Simulation summary

Calculations on one H2 molecule in GeS2 glass (at one cell's lowest site, centred 3.36 Å from the nearest atom of the undisturbed glass, closest contact H to S 3.13 Å) with r2SCAN+rVV10 (remark: not checked against measurements; a learned potential made the glass) yield a binding energy of the dissolved species in the host (free gas as zero, negative if bound) of -0.10 eV and a solution-energy zero-point correction ΔE_ZPE of 0.05 eV.
Calculations on the reaction O-H* + MoOCl4 → O-MoOCl3* + HCl on amorphous SiO2 with 4.1 OH per nm² (1.45 nm² cell) with HSE06-D3(BJ)//r2SCAN+rVV10 (remark: not checked against measurements; one patch of a glass that a learned potential made; the slab has a lower form) yield an adsorbed-product state energy with respect to the isolated reactants of -0.46 eV, an E(separated products) − E(separated reactants) of -0.04 eV, a reaction energy between isolated reactants and isolated products, surface annealed of -0.54 eV and a by-product desorption energy of 0.42 eV.